First-principles data

With RPBE ΔSCF on r2SCAN+rVV10 geometries, we obtain for a Cl atom (bonded to Cl) of intact adsorbed Cl2 on Ir(111) surface with a 1/4 ML (2×2) oxygen overlayer in fcc hollow sites (coverage 0.98 per nm²) (remark: not checked against measurements; at best metastable, as a reacted form is lower) a Cl 2p3/2 binding energy shift relative to Cl bonded to Cl in gas-phase Cl2, after adding the work function of the adsorbate-free surface of -6.25 eV. Calculations on the aqueous cleavage of the Si-C bond of SiF3-CH3 (a cluster model of a low-k organosilicate) by H3PO4 (3 further explicit waters, etchant at 1 mol/L, associative path) with LC-ωPBE-D3(BJ)/SMD//B3LYP-D4 (remark: this method missed its lab check; the change with temperature is unreliable) yield a log10(k_Eyring/s⁻¹) per bond at 80 °C with 1 mol/L etchant of -12.3 and a log10(k_Eyring/s⁻¹) per bond at 160 °C with 1 mol/L etchant of -9.6. Calculations on rutile TiO2 with 2 Al for Ti and 1 O vacancy in 8 formula units (lowest arrangement found, (101) film clamped to the lattice of IrO2, space group P1, the ideal rutile cell's axes) with r2SCAN+rVV10 (remark: this method missed its lab check; r2SCAN+rVV10 missed a lab check of how strain shifts anatase's soft mode; undoped rutile TiO2 comes out much too soft) yield a frequency of the soft mode polarized along a of 275 cm-1, an ω_soft (E ∥ b) of 275 cm-1, a soft-mode frequency (E ∥ c) of 130 cm-1, an a-axis soft-mode contribution normalized to the a-axis ionic dielectric constant of 0.15, a soft-mode dielectric strength normalised to the sum over all polar phonons (E ∥ b) of 0.15 and a fraction of the c-axis ionic permittivity due to the soft mode of 0.26. With LDA, we obtain for Be-doped, O-deficient tetragonal ZrO2 (P42/nmc) with Be on 3.12% of cation sites and compensating vacancies on 1.56% of O sites (clamped to the polar phase's (001) plane at +2% biaxial strain, in its own lowest orientation, one quasi-random Zr31BeO63 cell) (remark: not checked against measurements; the tetragonal cell is distorted, and is tetragonal only on average) a ⟨ε∞⟩ of 5.27. With PBEsol + Boltzmann transport with a constant mean free path, we obtain for Zr5Sn3B [P63/mcm] (r2SCAN structure) (remark: the same calculation in r2SCAN missed its lab check; the mean Hall coefficient's sign depends on the scattering that is assumed; so anisotropic that a polycrystal's value can lie far from the mean) a low-field Hall coefficient R0 for H ∥ a at T = 295 K of -1.57 ×10⁻¹⁰ m³/C, an ordinary part of the weak-field Hall coefficient at 295 K for H//c (RH < 0 if electron-like) of -3.80 ×10⁻¹⁰ m³/C and an ordinary Hall coefficient R0 in the weak-field limit at 295 K, averaged over directions (negative for electron-like carriers) of -2.31 ×10⁻¹⁰ m³/C. With scalar-relativistic LDA, we obtain for an isolated system of one neutral chlorine atom and one neutral niobium atom (lowest electronic state found, head-on collision, by centre-of-mass energy) (remark: not checked against measurements) a closest-approach distance at 1000 eV of 0.542 Å and a closest-approach distance at 3000 eV of 0.371 Å. With optB88-vdW//rev-vdW-DF2, we obtain for CCCCC(a) → CCCC(a) + C(a), TaSi2(10-12), Si termination (remark: the same calculation in rev-vdW-DF2 missed its lab check; the surface itself rearranges) an activation energy from the adsorbed reactant of 1.26 eV. Calculations on a freestanding (0001)-oriented film of wurtzite GaN (P63mc, 6 cation layers thick) (2×2 cell, with 3 × (OH⁻ added on the positive face and H⁺ added on the negative face) per 35 Å² cell) with r2SCAN+rVV10 (remark: not checked against measurements) yield a tensile surface stress along the 6.37 Å in-plane lattice vector (compression negative) of 0.14 N/m, a surface stress in the in-plane direction orthogonal to the 6.37 Å edge of the surface cell (positive values tensile) of 0.87 N/m and a magnitude of the surface shear stress along the 6.37 Å cell edge of 0.78 N/m. Calculations on an ordered monolayer of the amine C6H7N (R-NH2 → RNH2*, R = phenyl) on clean Mo(110) (4.77 molecules per nm², 2 per cell) with rev-vdW-DF2 (remark: this kind of calculation missed its lab check) yield a molecular layer thickness, taken as the vertical distance from the uncoated surface's top atom to the layer's top atom, H not counted of 6.1 Å. With HSE06-D3(BJ)//r2SCAN+rVV10, we obtain for (cyclopentadienyl)tris(dimethylamido)hafnium adsorbed on a full inhibitor layer of benzenethiol (bound by PhSH + NH2* → C6H5S* + NH3; 3.4 per nm²), less one molecule per cell, on amorphous Si3N4 with 4.3×10¹⁴ cm⁻² NH2 and 4.3×10¹⁴ cm⁻² NH (1.16 nm² cell) (remark: not checked against measurements; one patch of a glass that a learned potential made; the slab has a lower form) a molecular adsorption energy (negative if bound) of -0.91 eV. Calculations on interstitial H near the Si3N4/GaN interfaces on both polar faces (2.5 Å into the amorphous Si3N4 from interface 2, the N face, (000-1), of GaN against Si3N4, bonded to 1 N at charge +1, bonded to 1 Si at charge -1) with HSE06 (remark: one site in one model; shallow levels aren't counted) yield a charge state stable throughout the band gap of GaN of 1 e. Calculations on gaseous SiH2FCl (name: chlorofluorosilane) with B2GP-PLYP-D3(BJ)//ωB97X-D3(BJ) (remark: not checked against measurements; the ion is at best metastable) yield an anion vertical detachment energy of 2.23 eV. With HSE06 on r2SCAN geometries, we obtain for an O atom (bonded to 1 In, 1 Ga and 2 Zn; 3.12 Å from the defect) at an O vacancy holding two H (charge 0; as two H on metals; the missing O was bonded to 1 In, 1 Ga and 2 Zn; nearest metals Zn at 1.9 Å, Ga at 1.9 Å, Zn at 2.2 Å, In at 2.8 Å and Ga at 3.4 Å) in non-crystalline In–Ga–Zn oxide with [In]:[Ga]:[Zn] = 3:1:2 (remark: such values missed their lab check; a learned potential made the glass) a ¹⁷O quadrupolar coupling constant C_Q of -2.66 MHz. With optB88-vdW//rev-vdW-DF2, we obtain for the formation of C* and O* from CO* on Ru(10-15) already covered by 8.9 CO per nm² (1.35 nm² cell) (remark: not checked against measurements; the layer rearranges into a higher form than its reference, and a lower one may exist; the search may have missed a lower arrangement of the layer) a reaction energy for separately adsorbed reactants and products of 0.14 eV. Calculations on SiH4 on an unpassivated rutile SnO2(110) surface (coverage 0.78 per nm², intact) with RPA+rSE@PBEsol//r2SCAN+rVV10 (remark: not checked against measurements; depends on the slab's thickness; at best metastable, as a reacted form is lower in r2SCAN+rVV10) yield an E_ads (negative for stable adsorption) of -0.49 eV. Calculations on a Ga atom (bonded to 4 O at 1.80 to 1.93 Å) in low-density amorphous InGaZnO4 (4.75 g/cm³) (defect-free, quenched sample 5) with r2SCAN with semicore states (remark: such values missed their lab check; a learned potential made the glass; the sign means little, as η is near 1) yield a ⁷¹Ga NMR quadrupolar coupling parameter C_Q of 24.5 MHz. Calculations on Cr on Zr's site in monoclinic ZrO2 [P21/c] (net spin 2 μB at charge 0 and 3 μB at charge -1) with r2SCAN yield a mass-weighted displacement ΔQ between charge states 0 and -1 of 1.86 amu^½ Å and a max. atomic displacement, 0/-1 of 0.13 Å. With ωB97M-V//ωB97X-D3(BJ), we obtain for gaseous MoO2Br (name: bromodioxomolybdenum) an energy of the relaxed cation relative to the cation at the neutral geometry of -0.32 eV. Calculations on electron-impact cracking of HfCl2Br2 gas to HfCl2Br⁺ + Br + 2e⁻ with PBE0-D3(BJ)//ωB97X-D3(BJ) (remark: not checked against measurements) yield a thermodynamic energy threshold E_thr at 0 K of 12.19 eV. Calculations on the gas-phase reaction MoCl4(NMe2) → MoCl4 + NMe2 with PBE0-D3(BJ) (remark: not checked against measurements) yield a bond strength as the dissociation enthalpy at T = 298 K of 165.8 kJ mol⁻¹ and a reaction entropy at a temperature of 298 K and a pressure of 1 bar of 167 J/(mol K). Calculations on the reaction aniline → C6H6N* + H* (by C-H scission) on bare Cu(100) (1.01 nm² cell, gas at 10 Pa) with transition-state theory on r2SCAN+rVV10 (remark: this method missed its lab check on sticking probabilities; assumes that the H is carried off; with estimated vibrations) yield a log10(net TOF / s⁻¹) at 150 °C, without competing reactions of -2.3, a log10(net TOF / s⁻¹) at 250 °C, without competing reactions of 0.3, a log10(net TOF / s⁻¹) at 350 °C, without competing reactions of 0.4 and a log10(net TOF / s⁻¹) at 450 °C, without competing reactions of 0.3. Calculations on H⁺ fragment ion production via e⁻ + RhH(PF3)2 → Rh(PF3)2 + H⁺ + 2e⁻ in the gas phase with ωB97M-V//ωB97X-D3(BJ) (remark: not checked against measurements) yield a thermodynamic energy threshold E_thr at 0 K of 16.24 eV. With CCSD(T)//ωB97X-D3(BJ), we obtain for the electron-impact fragmentation of CHF2CF2 gas into the positive ion CHF2⁺ and the negative ion CF2⁻ (parent molecule: 1,1,2,2-tetrafluoroethyl radical) (remark: not checked against measurements) a thermodynamic energy threshold E_thr at 0 K of 10.80 eV. With ωB97M-V/C-PCM//B3LYP-D4, we obtain for the aqueous oxidation of the Si-H bond of Si(SiH3)2F-H (a cluster model of silicon) by HO2⁻ (3 further explicit waters, etchant at 1 mol/L, multistep oxidation) (remark: this method missed its lab check; no saddle was found, so a constrained structure stands in for it) a Gibbs free energy of the first transition state (Si-O bond formation) relative to the separated reactants at 25 °C of 21.2 kJ mol⁻¹.